First-principles data

SrCaSnO4 (Cmcm, no. 63) | r2SCAN (remark: doubtful: the cell and its end members may not have kept one structure) | energy of mixing from Sr2SnO4 and Ca2SnO4 in the I4/mmm structure: 10.15 meV/atom